Simulation summary

r²SCAN run on Mo [Im-3m], Ta on Mo's site at the coherent twin boundary on (112) (remark: not checked against measurements) finished: ΔE_seg (site adjacent to the fault plane, nearest position, negative = segregation favored) = 0.018 eV
r²SCAN run on Ru [P63/mmc], Be on Ru's site at the top of the slip by 1/3[1-100] on (0001) (remark: not checked against measurements; the reference site may not be converged) finished: ΔE_seg (site adjacent to the fault plane, nearest position, negative = segregation favored) = -0.458 eV, Δγ per 1% of sites (dilute random solution estimate) = -20.1 mJ/m²